{"compound": "gas-phase DI channel e⁻ + Ni(O)H → 2e⁻ + NiH⁺ + O", "method": "PBE0-D3(BJ)//ωB97X-D3(BJ)", "remark": "not checked against measurements; a ground state's spin is unsure", "thermochemical onset at 0 K [eV]": 11.49}
{"compound": "gas-phase dissociative ionization e⁻ + Si(OH)(OtBu)2 → Si(OH)(OtBu) + OtBu⁺ (rearranged) + 2 e⁻", "method": "PBE0-D3(BJ)//ωB97X-D3(BJ)", "remark": "not checked against measurements", "thermochemical onset at 0 K [eV]": 8.84}
{"compound": "electron-impact ion-pair formation from gas-phase SnCl(OH) yielding SnCl⁺ and OH⁻", "method": "r2SCAN-D4//ωB97X-D3(BJ)", "remark": "not checked against measurements", "thermochemical onset at 0 K [eV]": 9.58}
{"compound": "clean W(110) surface", "system": "HfI4 adsorbed on a full inhibitor layer of bis(dimethylamino)dimethylsilane (bound by SiMe2(NMe2)2 → SiC4H12N* + C2H6N*; 1.3 per nm²), less one molecule per cell,, cell footprint 1.48 nm²", "method": "optB88-vdW//r2SCAN+rVV10", "remark": "not checked against measurements", "energy of molecular adsorption, with negative values meaning bound [eV]": -3.80}
{"compound": "MoO₂Br₂* decomposition to MoO₂Br* + Br* over Mo/N-terminated β-Mo₂N(001)", "method": "optB88-vdW//rev-vdW-DF2", "remark": "the same calculation in rev-vdW-DF2 missed its lab check; it probably has a faster way to split", "activation energy from the adsorbed reactant [eV]": 0.17, "apparent activation energy relative to the gas-phase reactant [eV]": -5.36}
{"compound": "formation of [Hg(C₂H₈N₂)(H₂O)₃]²⁺ from [Hg(H₂O)₆]²⁺ and C₂H₈N₂ with release of 3 H₂O in aqueous solution", "system": "ligand, in any protonation state: ethylenediamine", "method": "ωB97M-V/SMD//B3LYP-D4 with no outer waters", "remark": "this method missed its lab check; the method's mean absolute error on like measurements is 8.1 log units", "log stability constant (log₁₀ K) at 25 °C": 17.2, "standard-state reaction Gibbs free energy (25 °C) [kJ/mol]": -97.9}
{"compound": "Al₃Zr", "space_group": "I4/mmm", "system": "random distribution of aluminum vacancies, Strukturbericht D023, 2.9 defects/100 lattice sites = 4% of Al sites", "method": "PBEsol", "r.m.s. atomic displacement √⟨u²⟩ relative to the lattice sites [Å]": 0.04, "largest principal strain against the perfect crystal at equal volume (in any cell, uncertain by up to 2 points) [%]": 0.4}
{"compound": "SiFI₂* → SiI₂* + F* step on ruthenium/silicon-terminated CsCl-type RuSi(110)", "method": "harmonic transition-state theory on optB88-vdW//rev-vdW-DF2", "remark": "the same calculation in rev-vdW-DF2 missed its lab check on barriers", "200 °C forward rate constant, log10(k/s⁻¹)": -0.4, "300 °C forward rate constant, log10(k/s⁻¹)": 1.9, "400 °C forward rate constant, log10(k/s⁻¹)": 3.5, "log10 of the reverse rate constant in s⁻¹ at 300 °C, per site at unit coverages": 9.7}
{"compound": "amorphous InGaZnO₄ with a low mass density of 5.53 g cm⁻³", "system": "Zn atom (bonded to 5 O; 3.82 Å from the defect) at an O vacancy (charge 0; the missing O was bonded to 2 In and 1 Ga; nearest metals In at 1.5 Å, Ga at 1.7 Å, In at 2.5 Å, Zn at 3.2 Å and In at 3.5 Å)", "method": "r2SCAN", "remark": "not checked against measurements; a learned potential made the glass; with the core hole its sign may differ", "initial-state Zn 1s core-level shift (CLS) from the mean Zn binding energy in the defect-free film [eV]": -0.20, "Zn 1s binding energy shift without final-state effects, relative to the same atom in the absence of the defect [eV]": -0.02}
{"compound": "h-BN-like ZnO with 16.7% Mg substitution on the cation sublattice, layers constrained to be planar", "system": "in-plane lattice fixed to that of wurtzite (0001) at +2% biaxial strain, one Zn₄₀Mg₈O₄₈ special quasirandom structure", "method": "PBEsol", "remark": "not checked against measurements", "cell length a [Å]": 3.301, "lattice constant c [Å]": 4.668}
{"compound": "reaction Ru(dmbd)* → Ru* + dmbd* on Ru(10-15)", "system": "dmbd: 2,3-dimethylbutadiene", "method": "harmonic transition-state theory on RPBE//rev-vdW-DF2", "200 °C forward rate constant, log10(k/s⁻¹)": 8.7, "300 °C forward rate constant, log10(k/s⁻¹)": 9.4, "400 °C forward rate constant, log10(k/s⁻¹)": 9.9, "log10 of the reverse rate constant in s⁻¹ at 300 °C, per site at unit coverages": 6.8}
{"compound": "(2×1) reconstruction of clean Si(001)", "system": "band of the twist of SiH2 bonded to C and Ge (mixed with the rock of CH3 bonded to Si; one mode per cell) at the reacting site after the step SiH3CH3(g) → SiH2CH3* + H* (at neighbouring atoms of two dimers in one row (bare Ge and bare Ge)), cell covering 2.4 square nanometres", "method": "PBEsol", "remark": "the product may have lower forms", "harmonic wavenumber [cm⁻¹]": 573}